Calculated properties

HgZn2S2Se in Imm2, No. 44 by PET-OMat-S (machine-learned potential) (remark: without LO-TO splitting) => maximum zone-center phonon frequency (no LO-TO splitting) 286 cm^-1
ScBiO2I2 in P4mm, No. 99, on the lattice of YBiO2I2 by r2SCAN+D3(BJ) (remark: without LO-TO splitting) => maximum zone-center phonon frequency (no LO-TO splitting) 467 cm^-1